First-principles data

Compound & Symmetry & Theory & Calculated VBM–CBM gap [eV] \\
\hline
ZrW2O7 & P21 & r2SCAN+rVV10 & 0.00 \\
ScSbSe2 & C2/m & r2SCAN+rVV10 & 0.62 \\